DFT results

[r²SCAN+D3(BJ)-ATM] monoclinic intermetallic La3PdCu3 (C2), Lu-on-La substitution (12-fold site), 1/15 substitution: substitution energy = 0.18 eV
[MACE-MPA-0 (machine-learned potential)] tetragonal intermetallic LaPdGa2Al4 (P4/mmm), Cu-on-Pd substitution, 1/4 substitution: substitution energy = 1.45 eV